Calculated properties

formula & case & theory & remark & E$_{ads}$ before reaction (negative = bound) [eV] & overall reaction energy, from the separated reactants to the product [eV] \\
\hline
otherwise Br-saturated Si(001)(2×1) & reaction SiH2Cl2(g) → SiH2Cl* + Cl* (dissociative adsorption) at the two atoms of one dimer (bare Si and bare Si), A = 2.36 nm² per surface cell & HSE06-D3(BJ)//r2SCAN+rVV10 with a CCSD(T) cluster correction & not checked against measurements & -0.70 & -2.24 \\